Computed values

formula	space group	case	functional	remark	result
orthorhombic Si$_{7}$C$_{5}$Ge$_{2}$	Imm2, no. 44	Sn replacing Ge (SnGe), 1 in 4	DFT (PBEsol)	-	substitutional energy 1.05 eV
NbVCo2	P4/mmm	(110) surface, 7.8 Å film	N12	-	D(E) averaged from about 0.2 eV below to about 0.2 eV above E$_{F}$ 0.966 states/eV per atom; max. atomic spin moment m$_{s}$ 0.000 μB
tetragonal ordered Cd$_{0.25}$Hg$_{0.75}$Te	I$\bar{4}$2m, no. 121	-	PET-MAD-S 1.6 (machine-learned potential)	-	shear modulus (VRH average) 9.11 GPa; polycrystalline Young's modulus (Hill) 25.32 GPa; C$_{11}$ 44.23 GPa; C$_{12}$ 35.50 GPa; C$_{13}$ 35.59 GPa; C$_{33}$ 43.70 GPa
MnPd5Ga	P4/mmm	Ni substituting for Pd (12-fold site), 1 in 20	MACE-MPA-0 (machine-learned potential)	-	substitutional energy 0.42 eV
trigonal Co$_{4}$Fe	P$\bar{3}$m1, no. 164	-	PET-OMat-S (machine-learned potential)	-	volume 10.9 Å3/atom
SmTlSe2	R-3m	-	HISS	-	calculated bandgap energy 0.00 eV
cubic AlPt$_{3}$	-	-	r2SCAN meta-GGA	-	K$_{0}$ 249 GPa
monoclinic HfS$_{2}$Br$_{2}$	C2/m, no. 12	-	DFT-LDA	doubtful: it includes the strain energy of another functional's geometry	ΔH$_{f}$ -1.43 eV atom⁻¹
tetragonal ordered CuIn$_{0.5}$Al$_{0.5}$Se$_{2}$	I$\bar{4}$2m, no. 121	Tl replacing In (TlIn), 1 in 4	DFT (PBEsol)	-	substitutional energy 0.81 eV
Sc2Rh6B	Fm-3m	neutral Sc-on-Rh antisite, 36-atom cell	r2SCAN meta-GGA	-	average nearest-neighbor outward relaxation at the defect site 0.199 Å; maximum host-atom displacement 0.199 Å
orthorhombic Ni$_{6}$Pt$_{3}$PdCo$_{6}$	Fmm2, no. 42	-	DFT (PBEsol)	-	volume 11.7 Å3/atom
orthorhombic NiPtMoV	Pmmm, no. 47	Nb replacing vanadium (Nb$_{V}$), 1 in 8	mBEEF	-	D(E) averaged from about 0.4 eV below to about 0.4 eV above E$_{F}$ 0.817 states/eV per atom